DFT results

LaSi2 (I41/amd), C_i–V_La center by PBEsol + defect scattering theory (remark: not checked against measurements) => Δρ_0,avg/c in the dilute limit 29.3 μΩ cm per at.%
Al (Fm-3m), O_i–V_Al center by RPBE + defect scattering theory => Δρ_0/c in the dilute limit 3.96 μΩ cm per at.%
Al3Pd2 (P-3m1), O at a vacancy of Pd near Pd on Al's site, replacing a single Al atom at Wyckoff position 2d by PBEsol + defect scattering theory (remark: not checked against measurements) => Δρ_0,avg/c in the dilute limit 28.1 μΩ cm per at.%
SiTa2 (I4/mcm), one extra Ta atom, Si-site kick-out, with the displaced Si kept in the cell by RPBE + defect scattering theory (remark: not checked against measurements; less reliable, as a host atom has left its site; spin-orbit coupling would change it) => Δρ_0,avg/c in the dilute limit 79.8 μΩ cm per at.%